According to HISS, a regular In atom (as a self-trapping site) near the interface of amorphous HfO2 on amorphous In3GaZn2O8 (3.1 Å into the amorphous In3GaZn2O8 from interface 1, at a site bonded to 5 O) (remark: one site in one model; shallow levels aren't counted) has a stable charge across the gap of amorphous In3GaZn2O8 of 0.00 e.

According to HISS, Ga on Al's site near the interface of amorphous Al2O3 on amorphous In3GaZn2O8 (0.6 Å into the amorphous Al2O3 from interface 2, at a site bonded to 5 O) (remark: one site in one model; shallow levels aren't counted) has a stable charge across the gap of amorphous In3GaZn2O8 of 0.00 e.